r²SCAN+U predicts that Na2CoTcO4 (P2/m) has a computed least direct gap of 1.58 eV.

DFT (PBE) predicts that Mg2NiSn (P63/mmc) has a density of 4.69 g/cm³, a cohesive energy of 2.79 eV/atom and a states at Fermi level of 0.43 per eV per atom.

HSEsol gives AlBS3 (C2/c) a formation energy of -0.8 eV/atom.

r²SCAN+D4 gives GaGeI5 (P-1) a density of 4.44 g/cm³ and an energy above competing phases of 40 meV/atom.

PBE+U fit to orders, mean field predicts that V2O3F (Pc) (transition: Curie) has a mean-field Curie temperature by the fit to orders of 221 K.

r²SCAN+D3 gives (BrCl)(ICl) (Aem2) a density of 3.65 g/cm³.

r2SCAN meta-GGA gives LiBaI2Br (Cmcm) a formation energy of -1.9 eV/atom.

r2SCAN meta-GGA gives HfMn3Rh4 (P4/mmm) a largest atomic moment of 3.96 μB, a magnetisation of 1.34 T, a size of the spin polarisation at Fermi level of 50 % and a lead of parallel spins over the best other order of 24 meV per magnetic atom.